We ran transition-state theory on ωB97M-V//r2SCAN+rVV10 on bis(cyclopentadienyl)ruthenium adsorbed on adsorbate-free amorphous HfO₂ (1.19 nm² cell, gas at 10 Pa) (remark: not checked against measurements; one patch of a glass that a learned potential made) and found that its log10 of the equilibrium fractional coverage by the intact molecule, ignoring reactions (250 °C) is -1.7.

We ran transition-state theory on optB88-vdW//r2SCAN+rVV10 on tricarbonyl(trimethylenemethane)ruthenium adsorbed on a full inhibitor layer of aniline (bound by aniline → C6H6N* + ½ H2; 3.9 per nm²) on bare Cu(100) (1.01 nm² cell, gas at 10 Pa) (remark: not checked against measurements; with estimated vibrations) and found that its log10 of the equilibrium fractional coverage by the intact molecule, ignoring reactions (250 °C) is -7.0.

When tetraisopropoxohafnium adsorbed on a full inhibitor layer of butanethiol (bound by BuSH → C4H9S* + ½ H2; 6.1 per nm²), less one molecule per cell, on bare W(110) (1.48 nm² cell, gas at 10 Pa) is calculated with transition-state theory on rev-vdW-DF2//r2SCAN+rVV10 (remark: not checked against measurements; the reference layer relaxed to a lower form; with estimated vibrations), the log10 of the equilibrium fractional coverage by the intact molecule, ignoring reactions (250 °C) is -10.7.

When H2 adsorbed on amorphous Si3N4 with 4.3 NH2 and 4.3 NH per nm², carrying the product of N-H* + Ru(cymene)(chd) → N-Ru(cymene)(chd·H)* (1.16 nm² cell, gas at 10 Pa) is calculated with transition-state theory on r2SCAN+rVV10 (remark: not checked against measurements; one patch of a glass that a learned potential made; the reference surface relaxed to a lower form; the slab has a lower form), the log10 of the equilibrium fractional coverage by the intact molecule, ignoring reactions (250 °C) is -8.5.

We ran transition-state theory on optB88-vdW//r2SCAN+rVV10 on triisobutylaluminium adsorbed on a full inhibitor layer of aniline (bound by aniline → C6H6N* + ½ H2; 2.6 per nm²) on bare Mo(110) (1.54 nm² cell, gas at 10 Pa) (remark: not checked against measurements; with estimated vibrations) and found that its log10 of the equilibrium fractional coverage by the intact molecule, ignoring reactions (250 °C) is -3.6.

When H2 adsorbed on amorphous Al₂O₃ with 7.2 OH per nm², carrying the product of O-H* + MoO₂Br₂ → O-MoO₂Br* + HBr (1.11 nm² cell, gas at 10 Pa) is calculated with transition-state theory on ωB97M-V//r2SCAN+rVV10 (remark: not checked against measurements; one patch of a glass that a learned potential made; the slab has a lower form), the log10 of the equilibrium fractional coverage by the intact molecule, ignoring reactions (250 °C) is -7.6.

We ran transition-state theory on rev-vdW-DF2//r2SCAN+rVV10 on tricarbonyl(trimethylenemethane)ruthenium adsorbed on a full inhibitor layer of (dimethylamino)trimethylsilane (bound by SiMe3(NMe2) → SiC5H14N* + H*; 2.7 per nm²), less one molecule per cell, on bare CoSi₂(111) slab with a Si-Co-Si top trilayer (1.10 nm² cell, gas at 10 Pa) (remark: not checked against measurements; with estimated vibrations) and found that its log10 of the equilibrium fractional coverage by the intact molecule, ignoring reactions (250 °C) is -8.2.

We ran transition-state theory on optB88-vdW//r2SCAN+rVV10 on methoxo(methyl)bis(methylcyclopentadienyl)hafnium adsorbed on Ru(0001), with a quarter layer of O in hcp hollows (2×2) (1.01 nm² cell, gas at 10 Pa) (remark: not checked against measurements; crowded by its periodic images) and found that its log10 of the equilibrium fractional coverage by the intact molecule, ignoring reactions (250 °C) is -3.2.